Simulation summary

formula; functional; result
TiN-gated stack (high-k: 2.65 nm HfO2, IL: 0.4 nm SiO2) incorporating 2 N (O plane) and 4 Ir (contact plane); our DFT code (PBE); "Vth 0.417 V; log10(JG) -6.67 A/cm²; 2D carrier density in the channel 4.61 10¹²/cm²; gate effective work function 4.62 eV; ideal work of adhesion 4.05 J m⁻²"
WC/HfO2 (2.8 nm)/SiO2 (0.4 nm) gate stack with 1 N in the oxygen plane and 2 Mo plus 2 Pt in the contact plane; drift-diffusion with the PBEsol/HSE06 barrier; "Vth 0.780 V; 2D carrier density in the channel 0.0363 10¹²/cm²"
MOS structure with TiC gate, 1.8 nm HfO2 dielectric and 0.74 nm SiO2 interlayer (2 Sc in the capping plane, 3 N in the O plane); drift-diffusion with the PBEsol barrier (HSE06 oxide band edges); "Vth 0.386 V; 2D carrier density in the channel 4.45 10¹²/cm²"
MoC/HfO2 (2.2 nm)/SiO2 (1 nm) with 2 La in the cap plane and 4 Ti in the contact plane; VASP (PBE); "Vth 0.397 V; log10(JG) -8.07 A/cm²; gate effective work function 4.62 eV"
TaC on 2.5 nm HfO2 and 0.5 nm SiO2, oxygen plane with 3 N, contact plane with 4 V; drift-diffusion with the PBEsol/HSE06 barrier; Vth 0.161 V
VN on a 2.6 nm/0.4 nm HfO2/SiO2 gate dielectric (2 N in the O plane); our DFT code (PBE); "Vth -0.253 V; log10(JG) -3.15 A/cm²; gate effective work function 3.95 eV; ideal work of adhesion 5.32 J m⁻²"
NbC/HfO2 (2.4 nm)/SiO2 (0.4 nm) stack with 1 Al and 2 Zr in the cap plane, 3 vacancies in the oxygen plane, 4 vacancies in the contact plane and 2 N in the second plane; VASP (PBE); "Vth 0.562 V; log10(JG) -6.37 A/cm²; 2D carrier density in the channel 2.31 10¹²/cm²; gate effective work function 4.76 eV"
ZrN/HfO2 (1.8 nm)/SiO2 (0.7 nm) stack with 3 Zr in the cap plane, 3 vacancies in the oxygen plane and 4 vacancies in the contact plane; VASP (PBE); "Vth 0.0846 V; 2D carrier density in the channel 9.65 10¹²/cm²; gate effective work function 4.29 eV"